Within a mean-field microkinetic model on RPBE//rev-vdW-DF2 (worse than guessing on published processes), thermal ALD of ZrAl3 on Al-terminated D023-ZrAl3(110) from Zr(N(CH3)2)3Cp, then AlCl3, then H2 (doses: 10 Pa for 2 s then 100 Pa for 10 s then 100 Pa for 10 s, with 5 s purges) (remark: this model missed its lab check; the model has no sink for the precursor's carbon, so any that stays limits growth; no growth of ZrAl3; that may be false, as this functional puts deposition too far uphill; not yet steady) is found to have a net Al GPC at 200 °C of -0.029 atoms/nm² and a net Zr GPC at 200 °C of -0.0084 atoms/nm². thermal ALD of RuAl on Al-terminated RuAl(100) from Ru(acac)2(CO)2, then Al(CH3)2Cl, then H2 (doses: 10 Pa for 2 s then 100 Pa for 10 s then 100 Pa for 10 s, with 5 s purges, acac: acetylacetonate) was studied in a mean-field microkinetic model on r²SCAN+rVV10//rev-vdW-DF2 (worse than guessing on published processes) (remark: this model missed its lab check; the precursor already loosens a ligand as it lands; the model has no sink for the precursor's carbon, so any that stays limits growth; saturation is unsure, as dense layers rebuild the surface; no growth of RuAl, with solid C favoured; that may be false, as this functional puts deposition too far uphill), where its net Al GPC at 200 °C equals 0.015 atoms/nm². Within a mean-field microkinetic model on r²SCAN+rVV10//rev-vdW-DF2 (worse than guessing on published processes), thermally activated atomic layer deposition of TiAl on (110)-oriented, aluminum-terminated gamma TiAl via a TiI4–Al(C2H5)3 pulse sequence (doses: 10 Pa for 2 s then 100 Pa for 10 s, with 5 s purges) (remark: this model missed its lab check; saturation is unsure, as dense layers rebuild the surface; the slab's lower magnetic state isn't used; no growth of TiAl, with solid TiC favoured; that may be false, as this functional puts deposition too far uphill; not yet steady; the outcome rests on a by-product's vapour pressure, which is very unsure) is found to have a net Al GPC at 200 °C of 0.010 atoms/nm².